Simulation summary

HSE06 predicts that a neutral O vacancy (V_O) (next to 2 Bi and 2 Cu) in Cu2Bi5O12 [C2/m, monoclinic] (supercell size: 38 atoms) has a density of states N(E) averaged over approximately EF ± 0.4 eV of 0.039 states/eV per atom, a spin polarization near the Fermi level of -34.32 %, a net spin magnetic moment per cell of 4 μ_B and a max. atomic spin moment ms of 1.079 μ_B.
AM05 predicts that Zn substituting for Tl in TlTaF6 [R-3] (1 in 4) has a net spin magnetic moment per cell of 1 μ_B and a max. atomic spin moment ms of 0.742 μ_B.